{"compound": "H3O⁺-assisted cleavage of the Ge–O bond by HF in water for the Ge(SiH3)3-OH cluster model of SiGe", "system": "3 further explicit waters, etchant at 1 mol/L, its parts already together, associative path", "method": "r²SCAN-D4/SMD//B3LYP-D4", "remark": "this method missed its lab check", "G(reactant complex) − G(separated reactants) at 25 °C [kJ/mol]": 13.0, "free energy of the adduct intermediate relative to the isolated reactants at 25 °C [kJ/mol]": 17.1, "product-complex free energy at 25 °C, referenced to the free reactants [kJ/mol]": 5.7}
{"compound": "F diffusion along the Σ17 (530)[001] symmetric tilt grain boundary in bcc Mo", "method": "DFT-PBEsol", "remark": "the same calculation in r2SCAN missed its lab check", "energy difference between substitutional F and the most stable state of F there [eV]": 0.02, "relative energy of interstitial F, referenced to the most stable F state there [eV]": 0.00}
{"compound": "amorphous oxide with a metal composition of In:Ga:Zn = 1:3:2", "system": "Zn atom (bonded to 4 O; 2.42 Å from the defect) at interstitial H (charge +1; as a hydroxyl; nearest metals Ga at 2.3 Å, Zn at 2.4 Å, Zn at 2.5 Å, Zn at 2.7 Å and Ga at 2.9 Å)", "method": "LAK on r²SCAN geometries", "remark": "such values missed their lab check; a learned potential made the glass; includes a lasting rearrangement of the glass", "C_Q(⁶⁷Zn) [MHz]": 15.7}
{"compound": "interstitial O in amorphous InGaZnO4 of low density (5.53 g/cm³)", "system": "at a site where it rests at charge 0 as a peroxide ion, with O bonded to Zn at 2.06 Å, Ga at 2.28 Å, In at 2.38 Å, and O bonded to Zn at 2.01 Å, In at 2.19 Å", "method": "hybrid DFT (HSE06)", "remark": "a learned potential made the glass; not checked against measurements, and a related check on crystals missed; a single hole may be bound too weakly; one site in one model", "(-1/0) CTL below the CBM [eV]": 0.82, "(-2/-1) CTL below the CBM [eV]": 0.92, "(-1/0) CTL above the VBM [eV]": 1.85, "(-2/-1) CTL above the VBM [eV]": 1.75}
{"compound": "(100) surface of Si0.5Ge0.5 in the 2×1 reconstruction with one F at each end of every dimer", "system": "etch step (*Si)SiF3 + *Ge-F → *Si-*Ge + SiF4(g), where the two that stay were already bonded before the step (SiF4 leaving, with a neighbour's F; once the site has reacted with 2 F2), at the Si that starts bonded to F at 1.56, F at 1.58, F at 1.60 and Si at 2.33 Å, whose 2.33 Å bond breaks, 1.22 nm² cell", "method": "rev-vdW-DF2//r²SCAN+rVV10", "remark": "r2SCAN+rVV10 missed its lab check on barriers; may include the relief of strain in an etched pit; one random arrangement of the alloy", "reverse activation energy relative to the adsorbed products [eV]": 0.92}
{"compound": "aminated monoclinic HfO2(001), with 3.8 bridging NH2 and 3.8 bridging OH per nm²", "system": "band of the Mo-O stretch of O bonded to Hf and Mo (mixed with the wag of NH2 bonded to two Hf; one mode per cell) at the reacting site after the step N-H* + MoO2Cl2 → N-MoO2Cl* + HCl, 1.1 nm² cell", "method": "DFT-PBEsol", "remark": "not checked against measurements; the product may have lower forms; rough, from few k-points", "IR band intensity per simulation cell (sum over both field directions parallel to the surface) [km/mol]": 410}
{"compound": "Zn_Hf near the a-HfO2/a-InGa3Zn2O8 interface", "system": "2.5 Å into the amorphous HfO2 from interface 2, at a site bonded to 6 O", "method": "hybrid DFT (HSE06)", "remark": "one site in one model; a metastable level; not converged with the cell's size; this method missed its lab check", "Fermi level above the amorphous InGa3Zn2O8 VBM at which charge states -1 and -2 have equal formation energy [eV]": 1.15, "CTL (-1/-2) depth below the a-InGa3Zn2O8 CBM [eV]": 1.71, "Fermi level above the amorphous HfO2 VBM at which charge states -1 and -2 have equal formation energy [eV]": 1.06, "CTL (-1/-2) depth below the a-HfO2 CBM [eV]": 4.49}
{"compound": "wurtzite ZnO alloyed with Mn at 25% of the cation sites", "system": "stress-free, one quasi-random Zn36Mn12O48 cell", "method": "hybrid DFT (HSE06)", "remark": "not checked against measurements; an electronic state is unsure", "longitudinal acoustic velocity along c (open circuit) [km s⁻¹]": 6.35}
{"compound": "adsorbate-free InAs(110)", "system": "etch step HF(g) → F (on 1 In) + H (on 1 As) (HF splitting its H-F bond, starting over In and As), 1.57 nm² cell", "method": "r²SCAN+rVV10", "zero-point contribution to the activation barrier measured from the adsorbed reactant [eV]": -0.12, "ΔZPE (separated reactants → TS) [eV]": -0.08, "zero-point energy term in the adsorption energy of the pre-reaction complex [eV]": 0.04, "ZPE correction to the reaction energy (separated reactants → product) [eV]": -0.01}
{"compound": "amorphous In-Ga-Zn oxide (In:Ga:Zn = 3:2:1)", "system": "O atom (bonded to 3 In at 2.07 to 2.15 Å), defect-free, quenched sample 3", "method": "r²SCAN with semicore states", "remark": "such values missed their lab check; a learned potential made the glass", "oxygen-17 quadrupolar coupling C_Q [MHz]": 4.18}
{"compound": "Ta4N3", "space_group": "I4/mmm, No. 139", "system": "Au_i, vacancy-ordered rock-salt structure", "method": "DFT (r2SCAN)", "remark": "not checked against measurements; the ideal crystal is unstable in this method", "heat of solution of Au from bulk gold [eV]": 6.21}
{"compound": "undercoordinated As atom with a dangling bond and back bonds to two Ga and one In near the interface between Al2O3 and (110) In0.5Ga0.5As", "system": "1.1 Å into the In0.5Ga0.5As from interface 2, the lower (110) face of In0.5Ga0.5As against Al2O3, total charge 0, reaction: As-H → bare As + H in a nearby bond", "method": "r²SCAN + transition-state theory with a kT/h prefactor", "remark": "one path at one site in one model; not checked against measurements", "log10(k_forward [s⁻¹]), ZPE included, at 125 °C": 3.8, "log10(k_forward [s⁻¹]), ZPE included, at 400 °C": 7.8}